Computed values

Crystal	Method	net spin moment [μ_B/atom]
WC-type RuB	r2SCAN+rVV10	0.00